{"formula": "a-InGaZnO4 containing one V_O (cooling rate = 270 K/ps)", "case": "mean over O sites bonded to 1 In + 1 Ga + 2 Zn", "xc": "r2SCAN", "remark": "a learned potential made the glass; not checked against measurements", "relative energy with respect to the average oxygen site, charge +2 [eV]": 0.04}